DFT results

Task: estimate the r2SCAN meta-GGA result for the (001) face of OsBiSe [P2_1/c] (12.0 Å thick layer).
Answer: vacuum work function 4.54 eV

Q: What does DFT (PBEsol) give for a neutral tantalum vacancy (V_Ta) in Bi3TaO7 [C222_1] (periodic cell with 44 atoms)?
A: The theoretical largest eigenvalue gap in the neighborhood of the Fermi level is 1.561 eV and the theoretical electronic gap between occupied and empty levels is 0.000 eV.

Task: estimate the rVV10 result for a free-standing 2D crystal of HfVS2Se2 [C2/m] (thickness of 2 layers).
Answer: net spin moment 0.17 Bohr magnetons per atom

Q: What does r2SCAN meta-GGA give for BaAgSbSe3 [P21/m] (remark: doubtful)?
A: The mean clamped-ion dielectric constant is 9.369 and the isotropically averaged refractive index n(λ → ∞) is 3.061.

Task: estimate the r²SCAN+D3(BJ)-ATM result for the (10-10) surface of Ta2W9Mo [P-3m1] (3.9 Å film).
Answer: theoretical bandgap energy 0.00 eV

Task: estimate the r²SCAN+D3(BJ)-ATM result for the (001) face of Sr2ZnO3 [C2/c] (11.8 Å thick layer).
Answer: surface energy σ 1.24 J/m2

Task: estimate the r2SCAN meta-GGA result for a thin (101)-oriented layer of YNi2Cu4 (ca. 8 Å thick, in the ordered crystal's own setting, outermost Cu sites occupied by Pd) (remark: doubtful).
Answer: average DOS within approximately ±0.2 eV of the Fermi level 0.774 states/eV per atom

Q: What does HSE06 hybrid DFT give for the (010) face of Ta2SnO6 [C2/m] (5.8 Å thick layer)?
A: The theoretical lowest direct band-gap energy E_dir is 3.963 eV.

Q: What does MS1 give for the (101) face of ordered TiIn0.8Al0.2 [P4/mmm] (11.6 Å thick layer)?
A: The average DOS within approximately ±0.2 eV of the Fermi level is 0.821 states/eV per atom.

Q: What does EAM (force field) give for CoCuAl2 [Fm-3m]?
A: The Voigt–Reuss–Hill shear modulus is 21.03 GPa, the VRH Young's modulus is 58.00 GPa, the c11 is 81.93 GPa, the c12 is 78.79 GPa, the c44 is 62.73 GPa and the ν (Hill average) is 0.379.

Q: What does r2SCAN meta-GGA give for Sc2Au3Ag [P4mm]?
A: The E_f is -0.76 eV atom⁻¹.

Task: estimate the HSE06 hybrid DFT result for the (010) face of Pt5In [Cmmm] (17.9 Å thick layer).
Answer: vacuum work function 5.58 eV